Calculated properties

Task: estimate the HSE result for Cl on N's site in wurtzite AlN (P63mc) (charge +1, spin 1/2, about Cs symmetry, nucleus: N with 4 Al at 1.85 to 1.90 Å, 3.21 Å from the atom with the most spin).
Answer: PAW-sphere p spin population of the atom 0.028 electrons

Q: What does r²SCAN give for an O atom (bonded to 1 In, 2 Ga and 1 Zn; 2.75 Å from the defect) at interstitial H (charge +1; as a hydroxyl; nearest metals Ga at 2.5 Å, Ga at 2.6 Å, In at 2.6 Å, In at 2.7 Å and In at 2.7 Å) in amorphous InGaZnO4 (cooled at 3 K/ps) (remark: such values missed their lab check; a learned potential made the glass)?
A: The C_Q(¹⁷O) is 2.49 MHz and the asymmetry parameter η of the electric field gradient tensor is 0.60.

Q: What does r2SCAN + T-matrix and Boltzmann transport give for magnesium incorporated on the carbon sublattice (MgC) in 4H-SiC (4H, Mg_C(k), q = 0, relaxed to an off-site Mg_i–V_C-like geometry, n_def = 1×10²⁰ cm⁻³, orientational average) (remark: this method missed its lab check)?
A: The drop in κ_lat at room temperature is 61 % and the 1/κ_defective − 1/κ_pristine at room temperature is 3.7 m K/kW.

Q: What does r²SCAN give for an O atom (bonded to 1 In, 1 Ga and 2 Zn at 1.91 to 2.16 Å) in a-In–Ga–Zn–O with cation ratio In:Ga:Zn = 2:2:1 (quenched structure 6, no defects) (remark: such values missed their lab check; a learned potential made the glass)?
A: The C_Q(¹⁷O) is 1.89 MHz and the asymmetry parameter η of the electric field gradient tensor is 0.82.

Task: estimate the r2SCAN + defect scattering theory result for interstitial aluminum (Al_{i}) in monoclinic CuAl (#12) (one Cu displaced off-site, unit-cell angle β = 125°) (remark: not checked against measurements; less reliable, as a host atom has left its site).
Answer: orientationally averaged specific residual resistivity (dilute limit) 6.61 μΩ cm per at.%, specific residual resistivity along the a axis (dilute limit) 8.11 μΩ cm per at.%, residual resistivity increase per at.% of defects along [010], dilute limit 5.08 μΩ cm per at.% and c-axis residual resistivity per atomic percent in the dilute limit 6.20 μΩ cm per at.%

Task: estimate the LAK result for hexagonal LaRh6Ge4 (#187) (structure optimized with r2SCAN).
Answer: Sharvin conductance per unit area through the (0001) plane 0.401 ×10¹⁵ S/m², Sharvin conductance per unit area through the (10-10) plane 0.308 ×10¹⁵ S/m², Sharvin conductance per unit area through the (11-20) plane 0.310 ×10¹⁵ S/m² and Sharvin conductance per unit area through the (10-11) plane 0.363 ×10¹⁵ S/m²

Q: What does r2SCAN+rVV10 give for the etch step (*N)2(*NH)SiF + CHF3(g) → (*N)2SiF2···*NH(CHF2) (CHF3 adding across the Si-N back bond (to *NH)) on (0001) face of beta-Si3N4 bearing 6.0 fluorine atoms and 6.0 NH groups per square nanometer (cell area 1.50 nm²)?
A: The newly formed Si–F bond distance in the product state is 1.66 Å and the newly formed N–C bond distance in the product state is 1.49 Å.

Q: What does transition-state theory on optB88-vdW//r2SCAN+rVV10 give for the reaction C4H10O3P* + H2O → BuPO3H2 + OH* at a full inhibitor layer of butylphosphonic acid (bound by BuPO3H2 + OH* → PC4H10O3* + H2O; 3.4 per nm²) on a-SiO2 with an OH site density of 4.1 sites/nm² (in-plane cell area 1.45 nm², pressure of the gas 10 Pa) (remark: r2SCAN+rVV10 missed its lab check on layers' densities and losses; one patch of a glass that a learned potential made; the loss may only thin the layer; the saddle covers only part of the step; the slab has a lower form; the top comes before the co-reactant splits)?
A: The log₁₀ of the net reaction rate per surface site (s⁻¹) at 150 °C, side reactions ignored is -5.7, the log₁₀ of the net reaction rate per surface site (s⁻¹) at 250 °C, side reactions ignored is -4.4, the log₁₀ of the net reaction rate per surface site (s⁻¹) at 350 °C, side reactions ignored is -3.5 and the log₁₀ of the net reaction rate per surface site (s⁻¹) at 450 °C, side reactions ignored is -2.9.